r2SCAN meta-GGA predicts that TiTa3Co8 [P-4m2] has a density of states N(E) averaged over approximately EF ± 0.4 eV of 1.073 states/eV per atom, a degree of spin polarisation around EF of 1.47 % and a largest on-site spin moment of 1.509 μB. PBEsol+DMFT predicts that a (001) film of RuFeIr3 (about 10 Å thick (on the ordered crystal's own axes), with Pt for the outermost Ir) has a theoretical bandgap of 0.00 eV. GGA-PBEsol gives a Zn_Al center (next to 6 Al and 8 Cu) in CoCu3Al4 [P4/mmm] (1 in every 16 substituted) a density of states N(E) averaged over approximately EF ± 0.4 eV of 0.297 states/eV per atom, a degree of spin polarisation around EF of -5.95 %, a total spin moment ms of the cell of 1.736 μB and a largest on-site spin moment of 0.476 μB. TASK predicts that LaTiNi2Ge2 (11-20) [P-3m1] (8.2 Å thick) has an E_vac − EF of 3.38 eV. r2SCAN meta-GGA gives TaTiRu2 [P4/mmm] a mixing energy relative to TiRu and TaRu in the Pm-3m structure of -26.11 meV/atom and a density of states N(E) averaged over approximately EF ± 0.4 eV of 1.049 states/eV per atom. OFR2 gives NbVFe2 [P4/mmm] (remark: doubtful: it includes the strain energy of another functional's geometry) a formation energy from the elements of -0.10 eV/atom. r2SCAN meta-GGA predicts that RuRh2NiAl4 [P4mm] has a density of states N(E) averaged over approximately EF ± 0.4 eV of 0.283 states/eV per atom. HSE12s gives Zr2Co2Al (100) [Immm] (4.0 Å thick) a theoretical bandgap of 0.00 eV.